Simulation summary

At the r²SCAN level, Ta2TiZnBa4O12 in #123 shows a mean Bader charge (Ba) of 1.59 e, a mean Bader charge (Zn) of 1.39 e, a mean Bader charge (Ti) of 2.35 e, a mean Bader charge (Ta) of 2.94 e and a mean Bader charge (O) of -1.33 e.
At the r²SCAN level, VNiPd6 in P4/mmm shows a mean Bader charge (V) of 1.31 e, a mean Bader charge (Ni) of 0.41 e and a mean Bader charge (Pd) of -0.29 e.
At the r²SCAN level, ordered BaMg0.5Zn1.5 in #63 shows a mean Bader charge (Ba) of 1.03 e, a mean Bader charge (Mg) of 0.35 e and a mean Bader charge (Zn) of -0.80 e.
According to r²SCAN, NbCo4Ga in F-43m has a mean Bader charge (Nb) of 1.13 e, a mean Bader charge (Co) of -0.30 e and a mean Bader charge (Ga) of 0.09 e.
According to r²SCAN, Ag3Ni2La2 in #12 has a mean Bader charge (La) of 1.34 e, a mean Bader charge (Ni) of -0.69 e and a mean Bader charge (Ag) of -0.43 e.
According to r²SCAN, AlZn3La in #67 has a mean Bader charge (La) of 1.47 e, a mean Bader charge (Zn) of -0.67 e and a mean Bader charge (Al) of 0.54 e.
At the r²SCAN level, NaPt5Ge2 in Immm shows a mean Bader charge (Na) of 0.84 e, a mean Bader charge (Pt) of -0.45 e and a mean Bader charge (Ge) of 0.71 e.
At the r²SCAN level, RhEuGe3 in #107 shows a mean Bader charge (Eu) of 1.39 e, a mean Bader charge (Rh) of -0.89 e and a mean Bader charge (Ge) of -0.16 e.
At the r²SCAN level, Ta3Ti in #123 shows a mean Bader charge (Ti) of 0.98 e and a mean Bader charge (Ta) of -0.33 e.
At the r²SCAN level, Pt3Nb in #59 shows a mean Bader charge (Nb) of 1.71 e and a mean Bader charge (Pt) of -0.57 e.
According to r²SCAN, Ba2ZnGe2 in C2/m has a mean Bader charge (Ba) of 1.18 e, a mean Bader charge (Zn) of -0.16 e and a mean Bader charge (Ge) of -1.11 e.
According to r2SCAN+rVV10, BiSb2 in C2/m has a mean Bader charge (Bi) of 0.09 e and a mean Bader charge (Sb) of -0.04 e.
At the r²SCAN level, KTP-type KSnO5As shows a mean Bader charge (K) of 0.89 e, a mean Bader charge (Sn) of 2.63 e, a mean Bader charge (As) of 2.85 e and a mean Bader charge (O) of -1.27 e.
At the r²SCAN level, MgHfCoPt in F-43m shows a mean Bader charge (Mg) of 1.60 e, a mean Bader charge (Hf) of 1.65 e, a mean Bader charge (Co) of -0.79 e and a mean Bader charge (Pt) of -2.45 e.
At the r²SCAN level, CdZnO2 in R3m shows a mean Bader charge (Cd) of 1.18 e, a mean Bader charge (Zn) of 1.28 e and a mean Bader charge (O) of -1.23 e.
According to r²SCAN, CoZr4Si in #124 has a mean Bader charge (Zr) of 0.84 e, a mean Bader charge (Co) of -1.71 e and a mean Bader charge (Si) of -1.64 e.
At the r²SCAN level, Rh4Mn3Nb in #123 shows a mean Bader charge (Nb) of 1.42 e, a mean Bader charge (Mn) of 0.78 e and a mean Bader charge (Rh) of -0.94 e.
According to r²SCAN, TbNiGe in Pnma has a mean Bader charge (Tb) of 1.53 e, a mean Bader charge (Ni) of -0.63 e and a mean Bader charge (Ge) of -0.90 e.
At the r²SCAN level, MoWVNb in #216 shows a mean Bader charge (Nb) of 0.52 e, a mean Bader charge (V) of 0.61 e, a mean Bader charge (W) of -0.74 e and a mean Bader charge (Mo) of -0.39 e.
At the r²SCAN level, AuPd7Sb2 in #139 shows a mean Bader charge (Pd) of -0.16 e, a mean Bader charge (Au) of -0.19 e and a mean Bader charge (Sb) of 0.66 e.
At the r²SCAN level, TmHO in #216 shows a mean Bader charge (Tm) of 2.12 e, a mean Bader charge (O) of -1.43 e and a mean Bader charge (H) of -0.69 e.
At the r²SCAN level, B2 IrZr shows a mean Bader charge (Zr) of 1.72 e and a mean Bader charge (Ir) of -1.72 e.
At the r²SCAN level, Co3Gd2Si5 in #72 shows a mean Bader charge (Gd) of 1.53 e, a mean Bader charge (Co) of -0.72 e and a mean Bader charge (Si) of -0.18 e.
At the r²SCAN level, BiSn2Pt9 in #123 shows a mean Bader charge (Pt) of -0.39 e, a mean Bader charge (Sn) of 1.25 e and a mean Bader charge (Bi) of 1.03 e.